Compound & Space group & Functional & Result \\
\hline
Y-Mg-Au compound YMg$_{4}$Au & P-62m, No. 189 & r2SCAN & resistivity times mean free path along worst axis 26.5 ×10⁻¹⁶ Ω m² \\
strontium silver gallium fluoride (SrAg$_{2}$GaF$_{8}$) & P2/m, No. 10 & r2SCAN & elastic constant (C11) 45.8 GPa; elastic constant (C12) 42.4 GPa; elastic constant (C13) 23.8 GPa; elastic constant (C22) 153 GPa; elastic constant (C23) 43.1 GPa; elastic constant (C33) 81.1 GPa \\
In-Ga-Bi compound In$_{3}$Ga$_{2}$Bi$_{4}$ & C2/m, No. 12 & r²SCAN+rVV10 & unscreened plasma energy of free electrons 4.95 eV; least unscreened plasma energy over polarisations 4.19 eV; lowest plasmon 13.21 eV; plasmonic quality −ε1/ε2 at 633 nm 0.62; sunlight absorbed by an opaque piece 25 %; daylight through a 10 nm film 12 % \\
Ca2CoIrO6 & P-1 & r²SCAN+U & distance to the next valence band of its spin 0.07 eV \\
Pd-Au-In compound Pd$_{6}$AuIn$_{5}$ & Immm, No. 71 & r2SCAN & absorption of a small sphere in water (400 to 700 nm) 32 μm²/μm³; absorption of a small sphere in water (700 to 1350 nm) 2.1 μm²/μm³ \\
Ag$_{2}$MnGeSe$_{4}$ & Pmn2$_{1}$, No. 31 & r²SCAN+rVV10 shifted to the HSE06 gap & theoretical onset above band gap 0.10 eV; onset of direct absorption at 10 per μm 2.19 eV; direct absorption at 589 nm 7.9 per μm; efficiency of an ideal solar cell 0.5 μm thick by direct absorption 30.1 % \\
Ba-Sr-In-Bi compound Ba$_{2}$SrIn$_{2}$Bi$_{4}$ & C2/m, No. 12 & r²SCAN+rVV10 & nearest neighbours (In–Bi) 2.98 Å; nearest neighbours (Sr–Bi) 3.39 Å; nearest neighbours (Ba–Bi) 3.68 Å \\
C20H17F5N2O2 & P1 & r²SCAN+rVV10 & shear modulus 5.7 GPa; Young's modulus 14.7 GPa; Poisson ratio 0.28; density 1.60 g/cm³; hydrostatic bulk modulus 10.7 GPa; universal anisotropy index 1.7 \\
francium potassium vanadium fluoride (Fr$_{2}$KVF$_{6}$) & R-3m, No. 166 & HSE06 & theoretical band gap 3.69 eV \\
La-Pd-Cu-Sn compound LaPdCuSn$_{2}$ & P4/nmm, No. 129 & r2SCAN & density 8.19 g/cm³ \\
Pr$_{3}$UO$_{6}$Cl$_{3}$ & P6$_{3}$/m, No. 176 & r2SCAN & electrons per atom (filled shells, O 2p) 4.7; band centre from the valence band top (filled shells, O 2p) -2.61 eV; electrons per atom (filled shells, Cl 3p) 5.4; band centre from the valence band top (filled shells, Cl 3p) -2.49 eV \\
La3Ir2In3 & C2/m & r2SCAN & electrons per atom (filled shells, In 5s) 1.2; band centre from the Fermi level (filled shells, In 5s) -5.67 eV; electrons per atom (filled shells, In 5p) 2.0; band centre from the Fermi level (filled shells, In 5p) -2.13 eV \\
Fr3Co2F7 & I4/mmm & HSE06 & sizes of the largest moments within atomic spheres (Co) 2.63 μB \\
Mo-Pd-Cu compound MoPd$_{2}$Cu & P4/mmm, No. 123 & r2SCAN & unscreened plasma energy of free electrons 6.17 eV; least unscreened plasma energy over polarisations 5.62 eV; lowest plasmon 9.84 eV; sunlight absorbed by an opaque piece 33 %; daylight through a 10 nm film 14 %; width of hyperbolic range 0.00 eV \\
CsNaOs2O8 & P-3m1 & r²SCAN shifted to the HSE06 gap & refractive index at long wavelengths 1.81; electronic permittivity 3.27; refractive index at 589 nm 1.69; birefringence at long wavelengths 0.023; birefringence at 589 nm 0.306; onset of direct absorption at 1 per μm 1.55 eV \\
lutetium mercury nitride (Lu$_{3}$HgN) & Pm-3m, No. 221 & r2SCAN & mean Bader basin volume (Lu) 15.7 Å³; mean Bader basin volume (Hg) 38.8 Å³; mean Bader basin volume (N) 14.0 Å³ \\